- the reaction IrH(PF3)4* → Ir(PF3)4* + H* on Ir(111) precovered with 1.9 PF3 per nm², 1.61 nm² cell: r2SCAN+rVV10//rev-vdW-DF2 (remark: the same calculation in rev-vdW-DF2 missed its lab check on clean surfaces' barriers; any barrier to entering the layer is left out; no saddle, as the path falls straight to the products; further bonds break past the saddle; the top lies below the separated reactants or products) E_max(proposed path) − E(gas-phase reactant) -1.22 eV